{"formula": "Ga4Al2N3P3", "sg": "P2, No. 3", "case": "phosphorus-site tin (Sn_P) (next to 4 Ga), 1 of 6 replaced", "xc": "DFT-HSE06", "remark": "doubtful: it includes the strain energy of another functional's geometry", "substitutional energy [eV]": 3.31}
{"formula": "MgZn3Te4", "case": "(11-20) film, about 11 Å thick, with O for the outermost Te", "xc": "DFT-PBEsol", "electron affinity [eV]": 3.49}
{"formula": "(110)-oriented ordered ZnSe0.5Te0.5 surface", "sg": "I-42d, No. 122", "case": "14.5 Å thick", "xc": "SOGGA", "calculated energy gap [eV]": 1.49, "expt.": "bulk ZnSe0.5Te0.5 (alloy, F-43m): band gap 2.12 eV"}
{"formula": "DyCu2Si2", "sg": "I4/mmm, No. 139", "xc": "DFT-PBEsol", "a [Å]": 3.921, "unit cell dimension c [Å]": 9.921, "calculated density [g/cm3]": 7.529, "average nearest-neighbour interatomic distance [Å]": 2.480, "minimum distance between any two atoms [Å]": 2.338, "expt.": "a = 3.965, c = 9.962 Å (ThCr2Si2 type, powder, 300 K, X-ray diffraction)"}